Relaxed structures from a DFT study of the etch step (*Si)GeHCl2 + H(g) → *Si• + GeH2Cl2(g) (H• breaking the last Ge-Si back bond, from the Ge side) on Si(111), with one H on each top Si atom

They can include metastable forms, forms that only their symmetry keeps from distorting, and reference structures, such as a clean host or a free molecule. Many lattices were held, and may come from another functional. Learned potentials proposed many of the starting structures, and made any amorphous part.

A slab (2 Cl, 1 Ge, 19 H and 54 Si atoms, net moment 1 μB), relaxed in r2SCAN+rVV10 with the first 27 atoms held:
76
Lattice="11.531 0 0 -5.7655 9.9861 0 0 0 27.5" pbc="T T F"
H 1.922 1.11 6
H 5.765 1.11 6
H 9.609 1.11 6
H 0 4.438 6
H 3.844 4.438 6
H 7.687 4.438 6
H -1.922 7.767 6
H 1.922 7.767 6
H 5.766 7.767 6
Si 1.922 1.11 7.496
Si 5.765 1.11 7.496
Si 9.609 1.11 7.496
Si 0 4.438 7.496
Si 3.844 4.438 7.496
Si 7.687 4.438 7.496
Si -1.922 7.767 7.496
Si 1.922 7.767 7.496
Si 5.766 7.767 7.496
Si 0 0 8.28
Si 3.844 0 8.28
Si 7.687 0 8.28
Si -1.922 3.329 8.28
Si 1.922 3.329 8.28
Si 5.766 3.329 8.28
Si -3.844 6.657 8.28
Si 0 6.657 8.28
Si 3.844 6.657 8.28
Si 3.842 0.002 10.621
Si 7.69 0.002 10.627
Si 11.53 0 10.627
Si 1.923 3.329 10.63
Si 5.769 3.331 10.633
Si 9.609 3.327 10.628
Si -3.844 6.657 10.629
Si 0.001 6.654 10.621
Si 3.848 6.659 10.632
Si 0.002 2.219 11.415
Si 3.848 2.219 11.413
Si 7.689 2.219 11.423
Si -1.92 5.546 11.407
Si 1.925 5.549 11.413
Si 5.768 5.549 11.431
Si -3.842 8.878 11.406
Si -0.002 8.874 11.387
Si 3.845 8.877 11.421
Si -0.005 8.873 13.722
Si 0.002 2.219 13.766
Si 3.851 2.203 13.767
Si 7.689 2.219 13.777
Si -1.92 5.551 13.753
Si 1.912 5.561 13.767
Si 5.787 5.56 13.793
Si -3.838 8.876 13.752
Si 3.845 8.877 13.774
Si 1.922 1.105 14.525
Si 5.775 1.086 14.521
Si 9.613 1.11 14.533
Si -0.003 4.438 14.524
Si 3.845 4.438 14.489
Si 7.707 4.436 14.543
Si -1.915 7.769 14.513
Si 1.908 7.785 14.519
Si 5.775 7.784 14.541
H 5.771 1.013 16.008
H 1.924 1.097 16.02
H 9.619 1.112 16.027
H -0.009 4.444 16.019
H 7.748 4.457 16.033
H -1.904 7.776 16.007
H 1.844 7.817 16.007
H 5.815 7.811 16.031
Ge 3.691 4.359 16.868
H 2.477 3.672 17.497
Cl 5.414 3.361 17.719
Cl 3.72 6.351 17.717
H 3.266 4.096 19.99

A free molecule (2 Cl, 1 Ge and 2 H atoms), relaxed in r2SCAN+rVV10:
5
pbc="F F F"
Ge -0.322 -1.267 -0.492
H -0.884 1.414 0.904
Cl 0.969 -1.505 1.258
Cl 1.083 -0.332 -1.882
H -0.845 1.69 0.212

A slab (2 Cl, 1 Ge, 19 H and 54 Si atoms, net moment 1 μB), relaxed in r2SCAN+rVV10 with the first 27 atoms held:
76
Lattice="11.531 0 0 -5.7655 9.9861 0 0 0 27.5" pbc="T T F"
H 1.922 1.11 6
H 5.765 1.11 6
H 9.609 1.11 6
H 0 4.438 6
H 3.844 4.438 6
H 7.687 4.438 6
H -1.922 7.767 6
H 1.922 7.767 6
H 5.766 7.767 6
Si 1.922 1.11 7.496
Si 5.765 1.11 7.496
Si 9.609 1.11 7.496
Si 0 4.438 7.496
Si 3.844 4.438 7.496
Si 7.687 4.438 7.496
Si -1.922 7.767 7.496
Si 1.922 7.767 7.496
Si 5.766 7.767 7.496
Si 0 0 8.28
Si 3.844 0 8.28
Si 7.687 0 8.28
Si -1.922 3.329 8.28
Si 1.922 3.329 8.28
Si 5.766 3.329 8.28
Si -3.844 6.657 8.28
Si 0 6.657 8.28
Si 3.844 6.657 8.28
Si 3.842 0 10.621
Si 7.69 0.001 10.628
Si 11.529 -0.001 10.627
Si 1.922 3.328 10.63
Si 5.769 3.33 10.633
Si 9.608 3.326 10.628
Si 0 6.654 10.621
Si 3.847 6.658 10.632
Si 7.686 6.656 10.63
Si 0 2.218 11.414
Si 3.847 2.218 11.413
Si 7.688 2.218 11.424
Si -1.921 5.546 11.407
Si 1.923 5.548 11.411
Si 5.766 5.547 11.432
Si -3.843 8.877 11.406
Si -0.002 8.874 11.388
Si 3.845 8.876 11.423
Si -0.005 8.872 13.724
Si -0.001 2.217 13.766
Si 3.85 2.199 13.767
Si 7.688 2.216 13.778
Si -1.922 5.549 13.753
Si 1.909 5.56 13.765
Si 5.785 5.557 13.796
Si -3.839 8.874 13.752
Si 3.844 8.875 13.777
Si 1.92 1.103 14.524
Si 5.774 1.084 14.523
Si 9.612 1.108 14.535
Si -0.006 4.436 14.523
Si 3.841 4.435 14.488
Si 7.706 4.434 14.544
Si -1.916 7.767 14.513
Si 1.906 7.781 14.522
Si 5.775 7.782 14.542
H 5.769 1.013 16.011
H 1.923 1.095 16.02
H 9.619 1.111 16.03
H -0.01 4.443 16.019
H 7.752 4.456 16.034
H -1.904 7.774 16.007
H 1.844 7.808 16.01
H 5.817 7.811 16.032
Ge 3.69 4.355 16.866
H 2.478 3.661 17.491
Cl 5.418 3.361 17.713
Cl 3.71 6.347 17.714
H 3.268 4.049 19.935

A slab (2 Cl, 1 Ge, 19 H and 54 Si atoms, net moment 1 μB), relaxed in r2SCAN+rVV10 with the first 27 atoms held:
76
Lattice="11.531 0 0 -5.7655 9.9861 0 0 0 27.5" pbc="T T F"
H 1.922 1.11 6
H 5.765 1.11 6
H 9.609 1.11 6
H 0 4.438 6
H 3.844 4.438 6
H 7.687 4.438 6
H -1.922 7.767 6
H 1.922 7.767 6
H 5.766 7.767 6
Si 1.922 1.11 7.496
Si 5.765 1.11 7.496
Si 9.609 1.11 7.496
Si 0 4.438 7.496
Si 3.844 4.438 7.496
Si 7.687 4.438 7.496
Si -1.922 7.767 7.496
Si 1.922 7.767 7.496
Si 5.766 7.767 7.496
Si 0 0 8.28
Si 3.844 0 8.28
Si 7.687 0 8.28
Si -1.922 3.329 8.28
Si 1.922 3.329 8.28
Si 5.766 3.329 8.28
Si -3.844 6.657 8.28
Si 0 6.657 8.28
Si 3.844 6.657 8.28
Si -0.002 0.012 10.634
Si 3.849 0.011 10.63
Si 1.921 3.329 10.643
Si 5.763 3.329 10.633
Si 9.607 3.32 10.617
Si 3.836 6.643 10.647
Si 0.017 6.665 10.621
Si 7.664 6.664 10.607
Si 1.926 9.981 10.623
Si -1.921 5.556 11.314
Si -0.003 2.236 11.446
Si 3.844 2.228 11.446
Si 7.686 2.211 11.404
Si 5.769 5.543 11.437
Si -3.839 8.876 11.386
Si 0.003 8.881 11.417
Si 3.846 8.87 11.412
Si 1.908 5.534 11.471
Si -1.952 5.578 13.613
Si 7.697 2.201 13.747
Si -3.823 8.862 13.718
Si -0.015 2.208 13.81
Si 3.844 2.233 13.81
Si 5.812 5.543 13.796
Si 0.012 8.88 13.769
Si 3.862 8.859 13.758
Si 1.928 5.546 13.852
Si 1.932 1.069 14.529
Si 5.774 1.113 14.538
Si 9.599 1.082 14.543
Si 7.765 4.416 14.49
Si -1.905 7.741 14.486
Si 5.798 7.774 14.525
Si 3.894 4.458 14.599
Si 1.934 7.783 14.556
Si 0.246 4.272 14.918
H -0.86 4.984 15.627
H 1.953 0.933 16.011
H 5.802 1.109 16.032
H 9.574 1.077 16.036
H 7.92 4.405 15.967
H -1.931 7.673 15.978
H 1.938 7.826 16.05
H 5.798 7.842 16.014
Cl 1.109 3.576 16.754
Ge 3.988 4.588 17.006
Cl 5.954 5.331 17.635
H 3.057 5.642 17.592
H 3.892 3.246 17.722
